Simulation summary

| crystal | system | method | remark | change in the vacuum energy level from the adsorbate-free to the adsorbate-covered surface [eV] |
|---|---|---|---|---|
| aminated (001) surface of monoclinic HfO2 with 3.8 bridging NH2 and 3.8 bridging OH groups per nm² | reacted XeF2 (split into Xe (with no bond to the surface) and 2 × F (on Hf)), adsorbed at an areal density of 0.95/nm² | r²SCAN on r²SCAN+rVV10 geometries | the surface is metastable, as it has a lower form; other products may be lower | 0.43 |
| hydroxylated rutile SnO2(110), with 4.7 terminal OH and 4.7 bridging OH per nm² | adsorbed product of the step O-H* + O-GaEt2* → (O)2GaEt* + C2H6 (earlier: GaEt3 binds at O-H and loses Et as C2H6), coverage 0.78 per nm² | r²SCAN on r²SCAN+rVV10 geometries | the product may have lower forms | -0.27 |
| clean AlN(10-10) surface | intact adsorbed N2O, adsorbed at an areal density of 1.08/nm² | r²SCAN on r²SCAN+rVV10 geometries | - | 0.92 |
| clean anatase TiO2(101) | reacted hexafluorobutadiene (rearranged), adsorbed at an areal density of 0.86/nm² | r²SCAN on r²SCAN+rVV10 geometries | other products may be lower | -0.23 |
| chlorinated α-Al2O3 (0001), terminal Cl at 5.1 nm⁻², bridging OH at 5.1 nm⁻² | adsorbed product of the step O-H* + Ti(OiPr)4 → O-Ti(OiPr)3* + iPrOH, adsorbed at an areal density of 0.73/nm² | r²SCAN on r²SCAN+rVV10 geometries | the product may have lower forms | -1.65 |
| clean InP(110) surface | adsorbed product of the step N2H4 → NHNH2* + H* (N2H4 dissociates at a bond to H), adsorbed at an areal density of 0.68/nm² | r²SCAN on r²SCAN+rVV10 geometries | the product may have lower forms | -0.31 |
| hydroxylated wurtzite ZnO(10-10), with 3.0 terminal OH, 3.0 bridging OH and 3.0 H2O per nm² | adsorbed product of the step O-H* + SiH(NMe2)3 → O-SiH(NMe2)2* + HNMe2, coverage 0.75 per nm² | r²SCAN on r²SCAN+rVV10 geometries | the product may have lower forms | -0.23 |
| hydroxylated monoclinic ZrO2(-111) surface (4.5 bridging OH/nm²) | intact adsorbed MeCHO, adsorbed at an areal density of 0.75/nm² | r²SCAN on r²SCAN+rVV10 geometries | a bond of the surface opens | -0.19 |
| bare In0.5Ga0.5As(110) | reacted HCl (split into Cl (on In) and H (on As)), coverage 0.69 per nm² | r²SCAN on r²SCAN+rVV10 geometries | the alloy is an ordered stand-in; other products may be lower | 0.32 |
| clean GaAs(110) surface | reacted SiHCl3 (split into Cl2HSi (on As) and Cl (on Ga)), adsorbed at an areal density of 0.74/nm² | r²SCAN on r²SCAN+rVV10 geometries | other products may be lower | 0.28 |
| F-terminated Si(100)-(2×1) (one F per dimer atom) | reacted SiH2I2 (split into FH2ISi (with F from the slab, with no bond to the surface) and I (on Si)), adsorbed at an areal density of 0.85/nm² | r²SCAN on r²SCAN+rVV10 geometries | other products may be lower | -0.53 |
| clean Cu2O(111) surface | reacted hexafluoroacetylacetone (enol) (split into C5HF6O2 (on Cu) and H (on O)), adsorbed at an areal density of 0.81/nm² | r²SCAN on r²SCAN+rVV10 geometries | another termination may be more stable; the surface is metastable, as it has a lower form; includes a rearrangement of the slab; other products may be lower | -0.12 |
| adsorbate-free β-Si3N4(0001) | reacted MgCp2 (split into C5H5Mg (on N and Si) and C5H5 (on Si)), adsorbed at an areal density of 0.67/nm² | r²SCAN on r²SCAN+rVV10 geometries | the surface is metastable, as it has a lower form; other products may be lower | -0.67 |
| bare bixbyite In2O3(111) | intact adsorbed aniline, coverage 0.56 per nm² | r²SCAN on r²SCAN+rVV10 geometries | - | -0.57 |
| SiO2(101) (α-cristobalite, single SiOH: 4.9 nm⁻²) | adsorbed product of the step O-H* + O-WF5* → (O)2WF4* + HF (earlier: WF6 binds at O-H and loses F as HF), adsorbed at an areal density of 0.61/nm² | r²SCAN on r²SCAN+rVV10 geometries | the product may have lower forms | 0.32 |
| bare β-Ga2O3(010) | intact adsorbed Hf(NMe2)4, coverage 0.73 per nm² | r²SCAN on r²SCAN+rVV10 geometries | the surface is metastable, as it has a lower form; partly dissociated, with a bond stretched by over 18%; a bond of the surface opens | -1.45 |
| Ge(100)-(2×1), with one H on each dimer atom | adsorbed product of the step Ge-H* + Si2Cl6 → Ge-Si(SiCl3)Cl2* + HCl (SiCl3 = trichlorosilyl), coverage 0.78 per nm² | r²SCAN on r²SCAN+rVV10 geometries | the product may have lower forms | 0.26 |